First-principles data

tetragonal Ga2SbSe4 [P4/nnc, no. 126], temperature: 900, bands: hse06, carriers: holes, doping: 19
functional: strained cells' stresses (r2SCAN+rVV10)
input longitudinal modulus for the AMSET calculation: 56 GPa

orthorhombic KCu2NbSe4 [Ama2, no. 40]
functional: strained cells' stresses (r2SCAN)
input longitudinal modulus for the AMSET calculation: 37 GPa

tetragonal CuCd2AlS4 [I-4, no. 82], temperature: 600, bands: hse06, carriers: holes, doping: 19
functional: strained cells' stresses (r2SCAN)
input longitudinal modulus for the AMSET calculation: 106 GPa

tetragonal Ag2InAlSe4 [I-4, no. 82], temperature: 600, bands: hse06, carriers: holes, doping: 19
functional: strained cells' stresses (r2SCAN+rVV10)
input longitudinal modulus for the AMSET calculation: 76 GPa

monoclinic Cu2Ga2Te3S [C2, no. 5]
functional: strained cells' stresses (r2SCAN+rVV10)
input longitudinal modulus for the AMSET calculation: 104 GPa

Na3As-type potassium antimonide
functional: strained cells' stresses (r2SCAN+rVV10)
input longitudinal modulus for the AMSET calculation: 24 GPa

tetragonal Mg2CdZnSe4 [I-42m, no. 121]
functional: strained cells' stresses (r2SCAN+rVV10)
input longitudinal modulus for the AMSET calculation: 80 GPa

monoclinic Cu2ZnSiTe2S2 [C2, no. 5]
functional: strained cells' stresses (r2SCAN)
input longitudinal modulus for the AMSET calculation: 112 GPa